DFT results

[DFT (LDA)] Al-substituted anatase TiO2 with 2 Al on the Ti sublattice and 1 vacancy on the O sublattice per 12 f.u., energetically most favorable arrangement found, stress-free cell (C2/m), referred to ideal anatase axes with a ≤ b, mechanically clamped single-domain response at 0 K (remark: the same calculation in r2SCAN+rVV10 missed its lab check): ⟨εs⟩ = 28.7, static dielectric constant ε0 in the a direction = 30.0, total (electronic + ionic) dielectric constant along b = 35.5, total (ionic + electronic) dielectric constant in the c direction = 20.6
[hybrid DFT (HSE06)] Dy2O3 in Ia-3, interstitial Li (remark: this charge state isn't settled): d_min(Li–O), q = -1 = 1.80 Å
[RPBE//r2SCAN+rVV10] W(110) (clean surface), reaction Mo(cht)(CO)3 → C10H7MoO3* + H* (by C-H scission; Mo(cht)(CO)3 = tricarbonyl(cycloheptatriene)molybdenum), cell footprint 1.13 nm² (remark: not checked against measurements): adsorbed-product state energy with respect to the isolated reactants (with annealing of the surface) = -3.22 eV
[ωB97M-V/SMD//B3LYP-D4] solution-phase reaction SiF3(CH3) + NH2OH → CH4 + SiF3(ONH2) (solvent: water), purely implicit solvation in pure water, undissociated molecules at 1 M (remark: checked against only a few measurements): ΔrG(25 °C) = -63.3 kJ/mol, ΔE_rxn (electronic) = -65.1 kJ/mol
[r2SCAN+rVV10] bare Ru(0001), reaction HfCp(NMe2)3 → C11H22HfN3* + H* (by C-H scission; HfCp(NMe2)3 = (cyclopentadienyl)tris(dimethylamido)hafnium) at a full inhibitor layer of aniline (bound by aniline → C6H6N* + ½ H2; 1.9 per nm²), less one molecule per cell,, 1.57 nm² cell: reacting C···H separation at the transition state = 1.45 Å, reacting H···Ru separation at the transition state = 1.65 Å, reacting C···Ru separation at the transition state = 2.31 Å
[r2SCAN+rVV10] Al(111) surface carrying 10.9 adsorbed chlorine atoms per nm², with no termination before adsorption, removal of one surface atom as AlCl(g), simulation cell with a 0.83 nm² cross-section parallel to the surface (remark: not checked against measurements; a rebuilt layer, which a real surface needn't reach; an upper bound): energy of removal at the most favourable site found, using surface ligands where any are needed = 2.43 eV
[DFT-PBEsol] polar orthorhombic (Pca21) HfO2 with Ca on 3.12% of the cation sites and compensating vacancies on 1.56% of the O sites, (111)-oriented film at +2% biaxial strain, single Hf31CaO63 special quasirandom structure (remark: not checked against measurements): calculated Eg (counting any defect levels) = 3.6 eV
[rev-vdW-DF2 on r2SCAN+rVV10 geometries] Al adatom on porous free-standing graphene lacking one six-atom ring, the 6 dangling-bond edge atoms each capped by one F (remark: not checked against measurements; a trap on the path costs more to leave): cross-layer diffusion barrier starting at the landing site = 0.50 eV
[HSE06 on r2SCAN geometries] amorphous InGaZnO4, Ga atom (bonded to 4 O; 3.20 Å from the defect) at an O vacancy holding one H (charge +1; as H on metal; the missing O was bonded to 3 In; nearest metals In at 2.0 Å, In at 2.1 Å, In at 2.3 Å, Zn at 3.1 Å and In at 3.1 Å) (remark: such values missed their lab check; a learned potential made the glass): ⁷¹Ga quadrupole coupling C_Q (eQV_zz/h) = -16.6 MHz
[binary-encounter-Bethe (BEB) theory on Hartree-Fock orbitals with an ωB97M-V threshold] gaseous GeMeCl3, name: trichloro(methyl)germane (remark: not checked against measurements): peak value of the total electron ionisation cross-section Q_ion = 14.5 Å², incident electron energy at maximum ionization cross section = 71 eV
[r2SCAN+rVV10//rev-vdW-DF2] CH3CH(CH3)NCHCH3(ads) on NiAl(110) with Al/Ni termination (remark: the same calculation in rev-vdW-DF2 missed its lab check): adsorption energy E_ads (negative = bound) = -1.11 eV, reaction energy to form it from the gases CH4, NH3 and H2 = 4.02 eV
[rev-vdW-DF2//r2SCAN+rVV10] clean p(2×2)-reconstructed Ge(100) surface with asymmetric dimers, reaction AsH3 → AsH2* + H*, cell footprint 1.28 nm² (remark: not checked against measurements): energy change of reaction from isolated reactants to adsorbed products = -1.22 eV
[a collision-limit estimate on r2SCAN-D4//PBE0-D3(BJ)] the gas-phase reaction SnH3(CF3) → SnH2(CF3) + H (remark: not checked against measurements): upper-limit estimate of log10(k∞ / s⁻¹) at T = 200 °C = -16.6, upper-limit estimate of log10(k∞ / s⁻¹) at T = 300 °C = -10.7, upper-limit estimate of log10(k∞ / s⁻¹) at T = 400 °C = -6.5
[ωB97X-D3(BJ)] gaseous WF3Cl, name: chlorotrifluorotungsten (remark: a ground state's spin is unsure): zero-point energy = 0.211 eV, lowest harmonic vibrational frequency = 98 cm⁻¹, ω_max (harmonic) = 726 cm⁻¹
[r2SCAN+rVV10] clean Si0.75Ge0.25(001)-2×1, reaction AsH3(g) → AsH2* + H* (dissociative adsorption) at the two atoms of one dimer (bare Si and bare Si), 2.41 nm² cell (remark: one random arrangement of the alloy): As-Si internuclear distance across the new bond in the optimized product structure = 2.38 Å, H-Si internuclear distance across the new bond in the optimized product structure = 1.49 Å
[r2SCAN+rVV10] PEt3 adsorbed on hydroxylated α-Al2O3(0001), with 15.3 bridging OH per nm², coverage 0.73 × 10¹⁴ cm⁻², molecular state: nearest nonbonded approach of adsorbate P to surface H = 2.48 Å
[HSE06 on r2SCAN geometries] amorphous In-Ga-Zn oxide (In:Ga:Zn = 4:1:1), In atom (bonded to 5 O; 3.50 Å from the defect) at an O vacancy holding one H (charge +1; as H on metal; the missing O was bonded to 4 In; nearest metals In at 2.0 Å, In at 2.1 Å, In at 2.2 Å, In at 2.8 Å and In at 3.7 Å) (remark: such values missed their lab check, which had only other elements; a learned potential made the glass): quadrupole coupling constant C_Q of ¹¹⁵In = 166 MHz
[r2SCAN with semicore states] amorphous In-Ga-Zn oxide (In:Ga:Zn = 10:1:1), O atom (bonded to 3 In at 2.07 to 2.19 Å), defect-free, quenched sample 2 (remark: such values missed their lab check; a learned potential made the glass): ¹⁷O quadrupole coupling C_Q (eQV_zz/h) = 3.25 MHz
[DD-PBE0 on HSE06 geometries] alpha-quartz SiO2, carbon-nitrogen pair (C_{O}–N_{O}), charge 0, spin 1/2, about C1 symmetry, nucleus: O with 2 Si at 1.61 to 1.62 Å, 2.75 Å from the atom with the most spin: isotropic hyperfine interaction with the oxygen-17 nucleus = -5.74 MHz, uniaxial hyperfine constant b of the oxygen-17 nucleus (A∥ = a + 2b) = -3.27 MHz, e²qQ/h for ¹⁷O = -5.12 MHz, Voronoi spin population of the atom = 0.018 electrons
[r2SCAN on HSE06 geometries] monoclinic HfO2, carbon-nitrogen pair (C_{O}–N_{O}), charge 0, spin 1/2, on the O site with 4 Hf at a mean 2.20 Å and the O site with 3 Hf at a mean 2.08 Å, about C1 symmetry, nucleus: O with 3 Hf at 2.02 to 2.14 Å, 3.1 Å from the atom with the most spin (remark: this charge is never the stable one): e²qQ/h for ¹⁷O = -0.72 MHz, Voronoi spin population of the atom = 0.017 electrons
[r2SCAN+rVV10] AlN(10-10) passivated with one NH2 group per top-layer Al and one H atom per top-layer N, reaction N-AlMe(OiPr)* + N → N-Al(OiPr)(CH2)* + NH (hydrogen abstraction by a radical; following N-H* + AlMe2(OiPr) → N-AlMe(OiPr)* + CH4; the grafted Al is bonded to one N and one NH2 of the surface), calculated in a cell of 0.93 square nanometers (remark: charges from the smooth valence density): QTAIM charge on the reacting C atom at the transition state = -0.81 e, QTAIM charge on the reacting H atom at the transition state = 0.29 e, QTAIM charge on the reacting N atom at the transition state = -0.32 e
[r2SCAN+rVV10] borophosphosilicate glass with a 3:2:14 molar ratio of boron to phosphorus to silicon (model composition Si28B6P4O75), one Ne atom, at the diffusion bottleneck of one supercell, ring containing 5 Si, 1 B, 1 P and 7 O, centred 2.04 Å from the nearest atom of the undistorted network, closest approach Ne···O 2.45 Å (remark: not checked against measurements; the glass is a bond-switching model; the top is approximate, as no saddle converged): permeation barrier (highest point on the lowest-barrier path through the glass, relative to the free gas) = 0.22 eV, bottleneck energy of the easiest diffusion path through the glass, relative to the most stable site = 0.37 eV, zero-point contribution to the permeation barrier = 0.02 eV
[harmonic transition-state theory on RPBE//rev-vdW-DF2] surface reaction CH3NC(CH3)NCH2_ads → CH3CNCH2_ads + CH3N_ads at the Ni/Si-terminated (111) surface of NiSi (remark: the surface itself rearranges): log₁₀ of the forward rate constant kf (s⁻¹) at 200 °C = -0.6, log₁₀ of the forward rate constant kf (s⁻¹) at 300 °C = 1.8, log₁₀ of the forward rate constant kf (s⁻¹) at 400 °C = 3.4, log10 of the reverse rate coefficient in s⁻¹ per surface site at 300 °C, for unit coverages of the reacting species = 0.4, log10 of the reactive sticking coefficient at 300 °C = -2.6
[B2GP-PLYP-D3(BJ)//ωB97X-D3(BJ)] dissociative electron ionisation of an isolated CFClBr molecule into CClBr⁺, atomic fluorine and 2 outgoing electrons (remark: not checked against measurements): thermodynamic threshold (T = 0 K) = 13.04 eV